First-principles data

r²SCAN+U run on Mn2ZrTaO8 (Cmmm) finished: Fermi-level density of states g(EF) in the presence of SOC = 0.15 per eV per atom
r2SCAN run on orthorhombic Sn2Pd8Mg (#71) finished: Fermi-level density of states g(EF) in the presence of SOC = 0.33 per eV per atom
r2SCAN run on rhombohedral Ga6Au8Ag (#148) finished: Fermi-level density of states g(EF) in the presence of SOC = 0.28 per eV per atom
r2SCAN run on CaMg5Pt2 (Immm) finished: Fermi-level density of states g(EF) in the presence of SOC = 0.47 per eV per atom, E_coh with spin-orbit coupling = 3.20 eV/atom
r²SCAN+rVV10 run on monoclinic PtOs2La6Br3 (#12) finished: Fermi-level density of states g(EF) in the presence of SOC = 0.39 per eV per atom
r2SCAN run on monoclinic Zr4Hf5Sc2 (#12) finished: Fermi-level density of states g(EF) in the presence of SOC = 1.46 per eV per atom, E_coh with spin-orbit coupling = 5.42 eV/atom
r2SCAN run on cubic SnNi7 (#225) finished: Fermi-level density of states g(EF) in the presence of SOC = 0.81 per eV per atom
r2SCAN run on rhombohedral Cu2PtPdSc4 (#166) finished: Fermi-level density of states g(EF) in the presence of SOC = 0.62 per eV per atom
r2SCAN run on orthorhombic AuBa2Ge (#63) finished: Fermi-level density of states g(EF) in the presence of SOC = 0.57 per eV per atom
r²SCAN+rVV10 run on orthorhombic Pb3TlS4 (#47) finished: Fermi-level density of states g(EF) in the presence of SOC = 0.23 per eV per atom
r2SCAN run on tetragonal Mn4PaGdSi4 (#123) finished: Fermi-level density of states g(EF) in the presence of SOC = 0.56 per eV per atom
r2SCAN run on orthorhombic IrRhHf2 (#63) finished: Fermi-level density of states g(EF) in the presence of SOC = 0.32 per eV per atom, E_coh with spin-orbit coupling = 6.95 eV/atom
r2SCAN run on Ag2MgTeSe4 (Imma) finished: Fermi-level density of states g(EF) in the presence of SOC = 0.16 per eV per atom
r2SCAN run on cubic PtIrSi (#216) finished: Fermi-level density of states g(EF) in the presence of SOC = 0.29 per eV per atom, E_coh with spin-orbit coupling = 6.09 eV/atom
r2SCAN run on tetragonal Sn4CuIr3La2 (#115) finished: Fermi-level density of states g(EF) in the presence of SOC = 0.61 per eV per atom
r2SCAN run on tetragonal Al2Hg2Ac (#129) finished: Fermi-level density of states g(EF) in the presence of SOC = 0.29 per eV per atom